Au3InSb [Cmcm] / r2SCAN meta-GGA / nearest neighbours (Au–Sb): 2.67 Å / nearest neighbours (Au–In): 2.81 Å
CrV2O4 [I41/a] / r2SCAN+U / mean electron effective mass: 4.50 electron masses
Sr3Au2Zn2Sb4 [P-3m1] / r2SCAN+rVV10 / interband ε2 (3 eV): 17 / interband ε2 (5 eV): 8.4
Rb2UOs3O12 [C2] / r2SCAN meta-GGA / mean Bader basin volume (Rb): 29.3 Å³ / mean Bader basin volume (U): 14.3 Å³ / mean Bader basin volume (Os): 10.4 Å³ / mean Bader basin volume (O): 14.4 Å³
LaPdSn3 [Pmn21] / r2SCAN meta-GGA / electrons per atom (filled shells, Sn 5s): 1.4 / band centre from the Fermi level (filled shells, Sn 5s): -7.42 eV / electrons per atom (filled shells, Sn 5p): 2.6 / band centre from the Fermi level (filled shells, Sn 5p): -2.80 eV
CoAgAl2 [P4/mmm] / r2SCAN meta-GGA / formation energy: -0.29 eV per atom
C7H19CoN12 [P-1] / r2SCAN+rVV10 / formation energy: -0.02 eV per atom
MnZnGe [I4/mmm] / r2SCAN meta-GGA / formation energy: -0.08 eV per atom
ScZr6In [P-6m2] / r2SCAN meta-GGA / electrons per atom (filled shells, In 5p): 2.5 / band centre from the Fermi level (filled shells, In 5p): -2.23 eV
Sc2(SO3)3 [P63/m] / r2SCAN meta-GGA / elastic constant (C11): 18.9 GPa / elastic constant (C12): 10.0 GPa / elastic constant (C13): 8.2 GPa / elastic constant (C33): 104 GPa / elastic constant (C44): 21.2 GPa
Sr2HgF8 [Immm] / r2SCAN meta-GGA / volume: 13.3 Å³ per atom
BaAg3Se3 [P63/m] / r2SCAN+rVV10 / volume: 28.8 Å³ per atom
RbScVBr6 [P-31c] / r2SCAN+U+rVV10 / volume: 33.8 Å³ per atom
La3Ag2Ga [P4/mmm] / r2SCAN meta-GGA / permittivity at 633 nm (ε1): -5.6 / permittivity at 633 nm (ε2): 15
ScHf2Pd2 [P4/mbm] / r2SCAN meta-GGA / width of hyperbolic range: 0.00 eV / mean interband ε2 from 800 to 2500 nm: 47
K3TcO3 [Cmcm] / r2SCAN meta-GGA / Neel temperature: 7.8 K / mean field temperature: 11 K / Curie Weiss temperature: -16 K / magnon bandwidth: 3.1 meV / fastest magnon speed: 1.7 km/s / slowest magnon speed: 1.1 km/s
Fe3Pd2 [P4/mmm] / r2SCAN meta-GGA / log moment slope with log volume: 0.37 / hydrostatic bulk modulus: 176 GPa
KNb3O8 [Cmcm] / r2SCAN meta-GGA / nearest neighbours (Nb–O): 1.74 Å / nearest neighbours (K–O): 2.76 Å
Sr4PdTi3O12 [P-1] / r2SCAN meta-GGA / volume: 11.9 Å³ per atom
Ti4In2BN [P-3m1] / r2SCAN meta-GGA / nearest neighbours (Ti–N): 2.11 Å / nearest neighbours (Ti–B): 2.17 Å / nearest neighbours (Ti–In): 3.01 Å
Ag7Au2In2Sn [Imm2] / r2SCAN meta-GGA / mean Bader basin volume (Ag): 18.0 Å³ / mean Bader basin volume (Au): 21.9 Å³ / mean Bader basin volume (In): 17.8 Å³ / mean Bader basin volume (Sn): 20.3 Å³
MgIn6Cl8 [R-3] / r2SCAN+rVV10 / electrons per atom (filled shells, In 5s): 1.8 / band centre from the valence band top (filled shells, In 5s): -2.25 eV / electrons per atom (filled shells, In 5p): 0.9 / electrons per atom (filled shells, Cl 3p): 5.5 / band centre from the valence band top (filled shells, Cl 3p): -2.92 eV
CdPtRh2O6 [Cmmm] / r2SCAN meta-GGA / site moments (Pt): 0.09 μB / site moments (Rh): 0.34 μB
NaLu(SeO4)2 [C2/m] / r2SCAN meta-GGA / mean electron effective mass: 0.58 electron masses
FrInTe [Cmcm] / r2SCAN+rVV10 / colour CIELAB (L*): 56 / colour CIELAB (a*): -3 / colour CIELAB (b*): -8 / colour CIELAB (C*): 9
InTcI6 [C2/m] / r2SCAN+rVV10 / net magnetic moment: 0.00 μB per atom
NbPt6Zn [P4/mmm] / r2SCAN meta-GGA / computed band gap with spin-orbit coupling: 0.00 eV
Tl2Zn3TcF12 [R-3m] / r2SCAN meta-GGA / field gradient Vzz (Tc): 0.75 ×10²¹ V/m² / field gradient's asymmetry (Tc): 0.00 / quadrupole coupling size (Tc): 2.34 MHz / highest NQR line (Tc): 0.390 MHz
Pd9Ga2Sb [P4/mmm] / r2SCAN meta-GGA / unscreened plasma energy of free electrons: 3.27 eV / least unscreened plasma energy over polarisations: 3.12 eV / plasmonic quality −ε1/ε2 at 633 nm: 0.25 / sunlight absorbed by an opaque piece: 36 % / daylight through a 10 nm film: 15 % / width of hyperbolic range: 0.00 eV
Sr2Mg6In3 [P-62m] / r2SCAN meta-GGA / interband ε2 (3 eV): 9.6 / interband ε2 (5 eV): 2.3
Dy2GeTaN5 [Cmc21] / r2SCAN meta-GGA / distance to the next valence band: 0.05 eV
GaAl(PO4)2 [C2] / HSE06 hybrid DFT / computed least direct gap: 6.98 eV / computed band gap with spin-orbit coupling: 6.98 eV